First-principles data

1T-SnSe$_{2}$, 2D slab, number of layers: 4
functional: r2SCAN+rVV10
electron affinity: 5.35 eV
experiment: SnSe2 (P-3m1): electron affinity 5.18 eV (n-type)